Calculated properties

rock salt AlN with Li on 4.17% of the cation sites and Ta on 4.17% of the cation sites (stress-free, one quasi-random Al44Li2Ta2N48 cell) was studied in r2SCAN+rVV10, where its V/N_cation equals 16.79 Å³. Within r2SCAN+rVV10, Pca2₁ ZrO₂ with Sr on 3.12% and Nb on 6.25% of the cation sites (no applied stress, Zr₂₉Nb₂SrO₆₄ quasirandom supercell (one configuration), homogeneous reversal via polar-spacer layer interchange) is found to have a cell volume per cation at the saddle point of 34.20 Å³ and a computed VBM–CBM gap (at the transition state) of 3.72 eV. Within r2SCAN+rVV10, Li/P co-substituted AlN in the layered hexagonal phase, kept flat, with cation-site fractions of 16.7% and 16.7%, respectively (zero pressure, one Al₃₂Li₈P₈N₄₈ SQS) is found to have a V/N_cation of 19.06 Å³ and a c/a axial ratio of 1.252. tetragonal (P42/nmc) HfO2 with Tb on 18.8% of the cation sites and compensating vacancies on 4.69% of the O sites (stress-free, one quasi-random Hf26Tb6O61 cell) was studied in r2SCAN+rVV10 (remark: the tetragonal cell is distorted, and is tetragonal only on average; nearer to cubic than to tetragonal), where its V/N_cation equals 33.72 Å³. Within r2SCAN+rVV10, GaN (wurtzite), In content 8.33% of cation sites (film orientation (0001), biaxial strain -1%, one Ga₄₄In₄N₄₈ SQS, switching path: uniform, via layered hexagonal) is found to have a cell volume per cation at the saddle point of 22.98 Å³, a c/a ratio at the saddle point of 1.659 and a computed VBM–CBM gap (at the transition state) of 2.34 eV. Within r2SCAN+rVV10, Pca2₁ HfO₂ with Sc on 12.5% and Mo on 6.25% of the cation sites (unstressed, one Hf₂₆Sc₄Mo₂O₆₄ SQS, uniform polarization inversion, polar → tetragonal → reversed polar) (remark: the tetragonal structure is distorted) is found to have a cell volume per cation at the saddle point of 33.31 Å³ and a computed VBM–CBM gap (at the transition state) of 2.31 eV. wurtzite ZnO with Ce on 4.17% of the cation sites and compensating vacancies on 4.17% of the cation sites (stress-free, one quasi-random Zn44Ce2O48 cell) was studied in r2SCAN+rVV10, where its V/N_cation equals 23.43 Å³, its c/a axial ratio equals 1.626 and its u_avg (wurtzite internal parameter) equals 0.3729. rs-GaN with 12.5 cation% Mg and 12.5 cation% Ge (zero pressure, one Ga₃₆Mg₆Ge₆N₄₈ SQS) was studied in r2SCAN+rVV10, where its V/N_cation equals 18.74 Å³. antipolar orthorhombic (Pbca) Hf₀.₅Zr₀.₅O₂ doped with 12.5 cat.% Ce (epitaxial constraint: polar phase (001), biaxial strain 0%, orientation of lowest energy for this phase, 1 SQS, Hf₁₄Zr₁₄Ce₄O₆₄) was studied in r2SCAN+rVV10, where its V/N_cation equals 34.18 Å³ and its σ∥ (mean in-plane stress, tensile positive) equals -0.6 GPa. Mg-doped tetragonal (P42/nmc) HfO₂ with Mg on 6.25% of cation sites and compensating vacancies on 3.12% of O sites (epitaxial constraint: polar phase (111), biaxial strain -2%, orientation of lowest energy for this phase, 1 SQS, Hf₃₀Mg₂O₆₂) was studied in r2SCAN+rVV10 (remark: the tetragonal cell is distorted, and is tetragonal only on average), where its V/N_cation equals 33.38 Å³ and its σ∥ (mean in-plane stress, tensile positive) equals -0.5 GPa. polar orthorhombic Hf₀.₅Zr₀.₅O₂ (space group 29) with cation-site Mg at 6.25% and compensating O vacancies on 3.12% of the O sublattice (epitaxial constraint: polar phase (001), biaxial strain +2%, orientation of lowest energy for this phase, 1 SQS, Hf₁₅Zr₁₅Mg₂O₆₂) was studied in r2SCAN+rVV10, where its V/N_cation equals 34.16 Å³ and its σ∥ (mean in-plane stress, tensile positive) equals 5.8 GPa. Within r2SCAN+rVV10, polar orthorhombic (Pca21) Hf0.5Zr0.5O2 with Zn on 6.25% of the cation sites and W on 6.25% of the cation sites (stress-free, one quasi-random Hf14Zr14Zn2W2O64 cell) is found to have a V/N_cation of 33.22 Å³ and an average anion off-centering along the polar direction, relative to the fluorite sites of 0.276 Å.